DFT results

When gaseous NiMe2(tmeda) (name: dimethyl(tetramethylethylenediamine)nickel) is calculated with r2SCAN-D4//ωB97X-D3(BJ), the singlet–triplet splitting ΔE_ST (triplet minus singlet, no ZPE) is 0.68 eV.